Calculated properties

V_Si near the interface of Si$_{0.5}$Ge$_{0.5}$ grown pseudomorphically on Si(001), 0.7 Å into the Si from interface 1, at a site bonded to 1 Ge + 3 Si; HSE (remark: one site in one model; shallow levels aren't counted; the defect moves or rebonds away from this site); equilibrium charge state with E$_{F}$ = E$_{VBM}$ of Si$_{0.5}$Ge$_{0.5}$ -1 e; q (E$_{F}$ at Si$_{0.5}$Ge$_{0.5}$ CBM) -2 e
fcc Rh Σ7 (321)[$\bar{1}$11] symmetrical tilt boundary containing B, most stable site, one solute atom per 0.81 nm²; r²SCAN; solute-to-nearest-Rh distance for the B solute 2.14 Å; B solute charge from Bader analysis 0.13 e; Voronoi cell volume of the B solute 9.8 Å^3
interstitial H in a stack of orthorhombic Hf0.5Zr0.5O2 between TiN(111) electrodes, 2.6 Å inside the electrode from interface 1, 6.3×10¹³ per cm²; HSE (remark: one site in one model; the oxide holds a little charge at the Fermi level; run without spin; only its sign was checked against measurements); shift of the metal/oxide barrier for electrons (positive toward higher effective work function) 0.00 eV
stack of pseudomorphic Ge on Si0.25Ge0.75(001), interface 2; HSE (remark: this method missed its lab check); valence band offset (VBM of Ge less that of Si0.25Ge0.75) 0.23 eV
free pair of neutral fluorine and iridium atoms, lowest electronic state found; scalar-relativistic r²SCAN; HOMO energy at 0.2 Å -6.14 eV; HOMO energy at 0.25 Å -6.13 eV; HOMO energy at 0.3 Å -5.30 eV; HOMO energy at 0.35 Å -5.03 eV; HOMO energy at 0.4 Å -4.92 eV; HOMO energy at 0.45 Å -4.72 eV
rutile-type TiO$_{2}$ with 1 substitutional Al on the Ti sublattice and 1 interstitial H per 8-formula-unit cell, lowest arrangement found, (101) film clamped to the lattice of MoO2, space group P1, the ideal rutile cell's axes, single domain at 0 K and fixed strain; GGA-PBEsol (remark: the same calculation in r2SCAN+rVV10 missed its lab check; for one orientation of the dopants; the cell is polar, so this may be a frozen ferroelectric's response; undoped rutile TiO2 comes out much too soft); average static dielectric constant 74.6; out-of-plane static dielectric constant 74.6; static dielectric tensor component ε$_{aa}$ 49.1; static dielectric constant along b 64.1; ε$_{c}$(0) 111
B2 AlNi, substitutional Y on the Al site; RPBE (remark: not checked against measurements); Ω$_{rel}$ 15.6 Å^3; dE_f/dε for biaxial strain in the (001) plane, tension positive -100 meV/%; formation energy change per unit tensile strain under [100] uniaxial stress -30 meV/%
gaseous HfCp2Cl⁻, singlet, anion of: chlorobis(cyclopentadienyl)hafnium; PBE0-D3(BJ)//ωB97X-D3(BJ); ΔE$_{elec}$(triplet − singlet) 0.13 eV